At the r2SCAN+rVV10 level, Mg2HgTe3 (Cc) shows a r2SCAN-BTE κ_l ∥ a at 300 K of 1.20 W/(m·K), a component of the lattice thermal conductivity tensor along b at 300 K (DFT-r2SCAN, BTE) of 1.06 W/(m·K), a lattice thermal conductivity κ_L in the c direction at 300 K from the phonon BTE with the r2SCAN functional of 1.27 W/(m·K), a phonon mean-free-path at a normalised accumulated thermal conductivity of 0.5 at 300 K (Peierls–Boltzmann equation, r²SCAN) of 73.8 nm, a κ_L (avg., isotopically pure, 300 K, r2SCAN-BTE) of 1.19 W/(m·K) and a 4-phonon to total scattering rate ratio for heat-carrying modes (phonon BTE, r2SCAN, 300 K) of 25.0 %. According to r2SCAN meta-GGA, LuMoO4 (C2/c) (remark: without scattering by spins) has a r2SCAN-BTE κ_l ∥ a at 300 K of 5.27 W/(m·K), a component of the lattice thermal conductivity tensor along b at 300 K (DFT-r2SCAN, BTE) of 4.50 W/(m·K), a lattice thermal conductivity κ_L in the c direction at 300 K from the phonon BTE with the r2SCAN functional of 5.50 W/(m·K), a κ_L (avg., isotopically pure, 300 K, r2SCAN-BTE) of 5.19 W/(m·K) and a LTC in the direction of easiest heat flow at 300 K from the phonon Boltzmann equation at the r2SCAN level of 5.73 W/(m·K).